DFT results

| compound | symmetry | system | functional | remark | result |
|---|---|---|---|---|---|
| trigonal La₂Sc₃LuO₉ | P3m1, no. 156 | - | r²SCAN | - | atomic volume 13 Å^3/atom |
| cubic NiTaF₆ | Fm-3m, no. 225 | - | r²SCAN+rVV10 | - | calculated energy gap 0.0 eV |
| rhombohedral SrGeF | R-3m, no. 166 | +6.75% shear, axes [1-100] and [11-20] | GGA-PBEsol | - | mh* (harmonic average over directions) 0.804 m₀; strain energy Es 10.18 meV/atom; shear stress 2.380 GPa |
| monoclinic HfTiVSe₆ | Cm, no. 8 | uniaxially strained by +3% along [010], zero transverse strain | r²SCAN+D3(BJ) | - | ⟨dNN⟩ 2.550 Å; shortest Hf nearest-neighbour distance 2.616 Å; largest Hf–ligand distance in the first coordination shell 2.663 Å |
| tetragonal SbPSe | P4/nmm, no. 129 | - | HSE06+D3(BJ) | doubtful | DOS within ~0.2 eV of EF 0.359 states/eV per atom |
| rhombohedral InGa₅BN₇ | R3m, no. 160 | - | evGW0@r²SCAN | - | calculated energy gap 1.7 eV |
| FeSb2O6 | P-31m | - | r²SCAN | - | atomic volume 12 Å^3/atom |
| rhombohedral TlInF₆ | R-3, no. 148 | same cell size and shape as BiInF₆ | r²SCAN | - | incompressibility 11 GPa |
| KRbCd2Rh2Cl12 | C2 | - | r²SCAN | - | theoretical density 3.144 g/cm³; ⟨dNN⟩ 2.476 Å; unit-cell parameter a 15.52 Å; lattice parameter b 11.28 Å; c-axis length 6.514 Å; interaxial angle β in the conventional cell 114.7 deg |
| tetragonal Y₂Mn₃NiSi₄ | P-4m2, no. 115 | - | MGGAC | - | DOS within ~0.2 eV of EF 0.440 states/eV per atom; spin polarisation near the Fermi level -7.29 %; maximum site-projected spin moment 3.181 μB |
| monoclinic ordered Ga₀.₂₅Al₀.₇₅P₀.₅Sb₀.₅ | Cm, no. 8 | - | r²SCAN | - | calculated energy gap 0.8 eV |
| rhombohedral ordered Na₀.₈Li₀.₂I | R-3m, no. 166 | - | HSE | - | atomic volume 33 Å^3/atom |